{"compound": "AgBiTe2", "space_group": "R-3m", "system": "temperature: 300, doping: 20", "method": "scattering in proportion to the density of states in r2SCAN with spin-orbit coupling", "thermopower at 300 K for electron doping of 10²⁰ cm⁻³ in the DOS scattering model [μV K⁻¹]": -74, "thermopower at p = 10²⁰ cm⁻³ and T = 300 K with a scattering rate proportional to the density of states [μV K⁻¹]": 77}
{"compound": "Ba1 Cd1 Te2", "space_group": "I4/mcm", "system": "temperature: 300, doping: 20", "method": "scattering in proportion to the density of states in r2SCAN", "thermopower at 300 K for electron doping of 10²⁰ cm⁻³ in the DOS scattering model [μV K⁻¹]": -94, "thermopower at p = 10²⁰ cm⁻³ and T = 300 K with a scattering rate proportional to the density of states [μV K⁻¹]": 142}